Calculated properties

At the vdW-DF level, Tl₂InN₃O₆ [C2] (remark: doubtful) shows a hole mass (harmonic mean over directions) of 2.793 m_e.

At the r²SCAN level, the (100) surface of Ti3PdAl2 [Cmmm] (7.6 Å film) shows a work function of 4.06 eV.

At the PET-OMat-S (machine-learned potential) level, the (100) surface of Zr2InAl [I-4m2] (6.2 Å film) shows a surface energy of 1.44 J/m2.

At the r²SCAN level, a neutral Sb-on-Al antisite (next to 4 As) in GaAlAsSb [P-4m2] (32-atom cell, from the pure elements) shows a formation energy of 2.71 eV.

At the PBEsol level, Zr5MnSb2 [I4/mcm] shows a lowest optical phonon at the zone centre (negative if imaginary) of 70.50 cm⁻¹.

At the r²SCAN level, MnPt₂Ni₉(0001) [P3̄m1] (18.6 Å film) shows a density of states within about 0.2 eV of the Fermi level of 0.750 states/eV per atom and a largest spin moment on one atom of 3.738 μB.

According to r²SCAN, copper replacing palladium (Cu_Pd) (site 3 of 5) in MnPd₁₄Au [P4/mmm] (1 in 28) (remark: doubtful) has a net spin moment of the cell of 16.75 μB.

At the r²SCAN level, W substituting for Ta in Ta2N [P-31m] (1 in 18) shows a substitution energy of 1.43 eV.

At the TM level, a film with its surfaces parallel to the (101̄0) planes of ScPtSn (about 8 Å thick, with Pd for the outermost Pt) shows a calculated band gap of 0.00 eV.

At the PET-OMAD-S (machine-learned potential) level, AuSnBi(1 1 0) [F4̄3m] (9.7 Å film) shows a surface energy of 0.43 J/m2.

According to HSE06, copper replacing molybdenum (Cu_Mo) in dimolybdenum carbide [P3̄1m] (1 in 18) (remark: doubtful) has a substitution energy of 1.32 eV.

According to r²SCAN+SOC, a neutral N interstitial in Ba2Sr2Pd [P4/mmm] (30-atom cell, from the pure elements) (remark: doubtful: it includes the strain energy of another functional's geometry) has a formation energy of -1.45 eV.

At the PET-OMAD-S (machine-learned potential) level, a neutral aluminum vacancy defect (Vac_Al) in YGa₆Al [P4/mmm] (64-atom cell, from the pure elements) shows a formation energy of 0.13 eV.

According to HSE06, Zr₆CN₂(101̄0) [P3̄1m] (14.7 Å film) has a work function of 3.02 eV.

According to PBEsol+DMFT, nickel replacing rhodium (Ni_Rh) in MnRhSi [Pnma] (25% Ni) has a largest lasting moment of a d shell in the paramagnet of 3.200 μB and a largest instantaneous moment of a d shell of 3.419 μB.

At the HSE06 level, palladium replacing silver (Pd_Ag) in SrAgSi [I4̄m2] (1 in 10) shows a density of states within about 0.4 eV of the Fermi level of 0.469 states/eV per atom.

At the HSE06 level, a neutral germanium vacancy defect (Vac_Ge) (site 2 of 2) in Hf₂Ge [P6̄2m] (27-atom cell, Ge-rich) (remark: doubtful: it includes the strain energy of another functional's geometry) shows a formation energy of 4.22 eV.

According to LDA, a film with its surfaces parallel to the (100) planes of ScHfSn (about 8 Å thick ({110} on the underlying tetragonal axes), with Zr for the outermost Sc) has a density of states within about 0.2 eV of the Fermi level of 1.142 states/eV per atom.

According to LDA+U, a neutral hydrogen interstitial (Hᵢ) in cubic CsVF₃ (30-atom cell) has a net spin moment of the cell of 1 μB and a largest spin moment on one atom of 2.745 μB.

At the PET-OMat-S (machine-learned potential) level, a neutral Ga vacancy (site 6 of 6) in Ga2SeS [Cm] (36-atom cell, from the pure elements) (remark: doubtful: it includes the strain energy of another functional's geometry) shows a formation energy of 1.85 eV.

At the r²SCAN level, Ta₂V₂Cr₇WMo₄ [I4̄2m] shows a density of states within about 0.4 eV of the Fermi level of 0.593 states/eV per atom and an energy of mixing from TaVW4Mo2 and TaVCr4Mo2 in the P-4m2 structure of 10.76 meV/atom.

At the PBEsol level, HgZn₂Te₃(0 1 0) [Imm2] (13.2 Å film) shows an electron affinity of 3.96 eV.

At the r²SCAN+SOC level, tin replacing antimony (Sn_Sb) (site 2 of 2) in ordered GaP₀.₅Sb₀.₅ [P3m1] (1 in 8) (remark: doubtful) shows a substitution energy of 0.66 eV.

According to rVV10, NbIr7 [Fm-3m] has a density of states within about 0.4 eV of the Fermi level of 0.755 states/eV per atom.